First-principles data

| compound | space group | theory | remark | highest zone-center phonon [cm⁻¹] |
|---|---|---|---|---|
| CdMg3S3Se | Pmm2 | PBEsol+D3(BJ)-ATM | without LO-TO splitting | 385 |